According to r²SCAN, Mg₂HfPd₃ (space group Cmmm, no. 65) has a hyperbolic bandwidth of 0.00 eV and a mean interband ε″ (800–2500 nm) of 30.

According to r²SCAN, MgAg₂Ga₂ (space group I4/mmm, no. 139) has a hyperbolic bandwidth of 0.15 eV and a mean interband ε″ (800–2500 nm) of 38.